Computed values

At the r2SCANh, of the electrons alone, at long wavelengths level, ordered Hg0.5Cd0.5O in C2/m shows a birefringence magnitude of 0.334 and a refractive index n of 2.184.

At the HSEsol, of the electrons alone, at long wavelengths level, AlCdSbTe in Cc shows a birefringence magnitude of 0.099 and a refractive index n of 2.972.

At the r2SCAN, of the electrons alone, at long wavelengths level, BeCu2GeSe4 in I-4 shows a birefringence magnitude of 0.026 and a refractive index n of 3.225.

At the HSE06, of the electrons alone, at long wavelengths level, KSnIO6 in P312 shows a birefringence magnitude of 0.227 and a refractive index n of 1.655.

According to r2SCANh, of the electrons alone, at long wavelengths, BaY2Se4O12 in P-1 has a birefringence magnitude of 0.100 and a refractive index n of 1.716.

At the HSE06, on the structure from r2SCAN, of the electrons alone, at long wavelengths level, MoCu2O5 in C2/m shows a birefringence magnitude of 0.169 and a refractive index n of 2.013.

According to HSEsol, of the electrons alone, at long wavelengths, ordered MgSe0.8S0.2 in I-4m2 has a birefringence magnitude of 0.001 and a refractive index n of 2.049.

According to HSE06, of the electrons alone, at long wavelengths, In6WO12 in R-3 has a birefringence magnitude of 0.051 and a refractive index n of 2.110.

According to r2SCAN, of the electrons alone, at long wavelengths, Na3CuO2 in P42/mnm has a birefringence magnitude of 0.001 and a refractive index n of 1.780.

According to HSE06, on the structure from r2SCAN, of the electrons alone, at long wavelengths, GaFeMgO4 in Imma has a birefringence magnitude of 0.094 and a refractive index n of 1.949.

According to r2SCANh, of the electrons alone, at long wavelengths, ordered CuAlTe0.5Se1.5 in C2 has a birefringence magnitude of 0.009 and a refractive index n of 2.600.

At the r2SCAN, of the electrons alone, at long wavelengths level, Ca2Nb2O7 in C2/m shows a birefringence magnitude of 0.102 and a refractive index n of 1.835. In experiments on Ca2Nb2O7 (P21), the refractive index is 2.16 (single crystal, middle principal value).